Computed values

Within DFT (r2SCAN), a neutral In_i center in ZnIn2SnO6 (R3, no. 146) (40-atom supercell) is found to have a largest displacement of a host atom of 1.919 Å.

A neutral H_i center in PH4Br (P4/nmm, no. 129) (48-atom cell, μi = μi(pure element)) was studied in r2SCAN+rVV10 (remark: doubtful: it includes the strain energy of another functional's geometry), where its defect formation energy equals 2.43 eV.